Calculated properties

compound, case, method, remark, ionization energy [eV]
GeBi2Te4, "sheet, +3% biaxial strain in its plane", DFT-LDA, doubtful, 5.7
SnSe, ultrathin sheet, DFT (PBEsol), -, 4.2
InGaS2, sheet, PBE0@PBE, doubtful, 7.1
ordered W0.5Mo0.5O2, ultrathin sheet, DFT (PBE), -, 6.5
WS2, "ultrathin sheet, uniaxial Δa/a_0 = +4.5% at fixed transverse dimensions, with a the shortest lattice vector", DFT-LDA, -, 5.7
CaCdCl4, "sheet, +1.5% uniaxial strain in its plane, at right angles to a shortest lattice vector", RPBE, -, 8.0
ZrNCl, "ultrathin sheet, biaxial strain ε_∥ = +1.2%", WC, -, 6.4
LiFeI4, ultrathin sheet, AM05, -, 5.5